Calculated properties

Y4Lu4C3N [C2/m] by r²SCAN+SOC (remark: doubtful: it includes the strain energy of another functional's geometry) -> ΔE_f -0.71 eV atom⁻¹
Cd4Si3GeP4As4 [P1] by r2SCAN -> ΔE_f -0.22 eV atom⁻¹
Mo1 Te4 V1 [Cm] by LDA (remark: doubtful: it includes the strain energy of another functional's geometry) -> ΔE_f -0.30 eV atom⁻¹
Cu4 In1 Ni2 Sn1 [Imma] by r2SCAN -> ΔE_f -0.02 eV atom⁻¹
Au8 Ta1 Zr1 [Cmmm] by r²SCAN+D3(BJ)-ATM -> ΔE_f -0.16 eV atom⁻¹
Au4 Pt4 Ti1 [Cm] by HSE06 -> ΔE_f -0.34 eV atom⁻¹
C4 Ga1 Hf8 In3 [Imm2] by PET-OMat-S (machine-learned potential) -> ΔE_f -0.75 eV atom⁻¹
C6 Hf6 Mo1 N2 Ti1 [Imm2] by PBEsol -> ΔE_f -1.15 eV atom⁻¹